Simulation summary

r2SCAN with HSE06 band edges gives the amorphous GeO₂–Ge(001) interface (remark: a learned potential made the glass; this method missed its lab check) a valence band offset ΔEv (positive if lower in GeO₂) of 3.08 eV and a barrier from the valence band of Ge to the conduction band of GeO₂ of 1.71 eV. As measured, the interface of Ge with GeO2 has a valence band offset of 3.8 eV (Ge's edge is the higher).
r2SCAN+rVV10 with HSE06 band edges predicts that a film of LiGa(100) on AlN(101̄0) (remark: this method failed a lab check: a barrier's change between two metals on one substrate) has an electron Schottky barrier of 2.72 eV and a hole Schottky barrier of 2.92 eV.
r2SCAN+rVV10 predicts that the Cu(100)/Li₃NbO₄(100) interface has a shortest nearest-neighbor distance across the interface of 2.17 Å and an interface dipole potential of 1.35 eV.
HSE06+SOC gives the In₀.₀₆₂₅Al₀.₉₃₇₅As₀.₇₅P₀.₁₈₇₅Sb₀.₀₆₂₅–Al₀.₆₂₅Ga₀.₃₇₅As heterointerface on GaAs(001) a conduction band offset ΔEc (positive if lower in In₀.₀₆₂₅Al₀.₉₃₇₅As₀.₇₅P₀.₁₈₇₅Sb₀.₀₆₂₅) of 0.234 eV, a valence band offset ΔEv (positive if lower in Al₀.₆₂₅Ga₀.₃₇₅As) of -0.111 eV, a calculated Eg(In₀.₀₆₂₅Al₀.₉₃₇₅As₀.₇₅P₀.₁₈₇₅Sb₀.₀₆₂₅) of 1.832 eV and a calculated Eg(Al₀.₆₂₅Ga₀.₃₇₅As) of 1.955 eV.
DFT-r2SCAN predicts that YGe on SiGe(110) has an interfacial energy γ of 0.74 J/m^2.
r2SCAN+rVV10 gives P4132 Ta3Al2C(100) on Ia-3 Sc2O3(100) (remark: this method failed a lab check: work of separation) an interfacial work of separation of 2.25 J/m^2.
DFT-r2SCAN predicts that amorphous B2O3 on monolayer MoSe2 (remark: a learned potential made the glass; this method failed its lab check) has an insulator density of 1.553 g/cm³ and a high-frequency dielectric constant of the insulator of 1.930.
DFT-r2SCAN gives the ZnO(101̄0)–V₃Sb interface an interfacial energy γ of -0.38 J/m^2.
r2SCAN+rVV10 gives P-4m2 CdZnTe2(100) [zincblende (110)] on F-43m InAs(110) an interfacial work of separation of 1.07 J/m^2, a distance between the closest film and substrate atoms of 2.58 Å and an interface dipole energy of 0.05 eV.
r2SCAN with HSE06 band edges predicts that the AlGaSb₂(001)–YSb interface (remark: this method failed a lab check: a barrier's change between two contacts on one III–V crystal; this method failed a lab check: a barrier's change between two nitrides or other such compounds on Si or Ge) has an electron Schottky barrier of 0.85 eV and a hole Schottky barrier of 0.00 eV.
r2SCAN+rVV10 with HSE06 band edges gives a Ni(111)/corundum-structured In₂O₃(011̄2) stack an electron Schottky barrier of -0.17 eV.
r2SCAN+rVV10 predicts that the BeO(101̄0)/Rh(100) interface (remark: this method missed its lab check) has a high-frequency relative permittivity ε∞ of the film normal to the interface of 2.95.
r2SCAN+rVV10 with HSE06 band edges predicts that a film of Ti₂AlC(0001) on Ge₂As₂Te₅(0001) (remark: this method failed a lab check: a barrier's change between two metals on one substrate) has an electron Schottky barrier of -0.06 eV and a hole Schottky barrier of 0.51 eV.
r2SCAN+rVV10 with HSE06 band edges predicts that a film of LaRu₂(111) on TiS₂(0001) (remark: this method failed a lab check: a barrier's change between two metals on one substrate) has an electron Schottky barrier of 0.25 eV and a hole Schottky barrier of 0.37 eV.
r2SCAN+rVV10 gives the Pt(100)/NbFeSb(100) interface (remark: this method failed a lab check: work of separation) an interfacial work of separation of 4.28 J/m^2.
a dielectric-dependent hybrid+SOC gives the SrHf₀.₂₅Sn₀.₇₅O₃–KTaO₃ heterointerface on SrZrO₃(001) a valence band offset ΔEv (positive if lower in KTaO₃) of -0.615 eV, a calculated Eg(SrHf₀.₂₅Sn₀.₇₅O₃) of 5.079 eV and a calculated Eg(KTaO₃) of 3.526 eV.
r2SCAN with hybrid band edges predicts that the amorphous AlPO₄–GaN interface (remark: a learned potential made the glass; this method failed a lab check: barrier for electrons) has a conduction band offset ΔEc (positive if lower in GaN) of 4.078 eV.
r2SCAN+rVV10 with HSE06 band edges predicts that a film of GdSb(100) on Ge₂Sb₂Te₅(0001) (remark: this method failed a lab check: a barrier's change between two metals on one substrate; 4f levels left out) has an electron Schottky barrier of -0.10 eV and a hole Schottky barrier of 0.43 eV.
DFT-r2SCAN predicts that Er3Si5 on Si(110), with segregated Ga has an interfacial energy γ of 0.55 J/m^2.
r2SCAN+rVV10 gives a Ru(0001)/LaScO₃(001) stack (remark: this method failed a lab check: a work of adhesion's change between two substrates) an interfacial work of separation of 1.74 J/m^2, a work of adhesion (capped at twice the metal surface energy) of 1.74 J/m^2 and a θc of 118 deg.
r2SCAN with HSE06 band edges predicts that VB on AlGaN2(000-1) (remark: this method failed its lab check) has an electron Schottky barrier of 1.21 eV and a hole Schottky barrier of 2.97 eV.
r2SCAN+rVV10 with HSE06 band edges gives MoSSe monolayer (Se side down) supported on Ti₂CCl₂ (remark: this method failed a lab check: a barrier's change between two contacts, against spectra) an electron Schottky barrier of 1.111 eV and a hole Schottky barrier of 0.836 eV.
r2SCAN+rVV10 predicts that the Nb₂GaC(0001)/InSe(0001) [P6̄m2] interface has a shortest nearest-neighbor distance across the interface of 2.53 Å and an interface dipole potential of -0.22 eV.
r2SCAN+rVV10 gives the monoclinic Ga₂O₃(100)/NdBO₃(011) interface an interfacial work of separation of 0.96 J/m^2, a shortest nearest-neighbor distance across the interface of 1.92 Å and an interface dipole potential of 1.33 eV.